DFT results

When O adsorbed on clean Ag(111), coverage 3.5 nm⁻² (0.86 nm² surface cell) is calculated with r2SCAN+rVV10 (remark: from a provisional projection), the mean O-Ag ICOHP (added O bonded to 3 Ag, in an fcc hollow) is -2.01 eV and the mean O-Ag bond order ICOBI (added O bonded to 3 Ag, in an fcc hollow) is 0.30.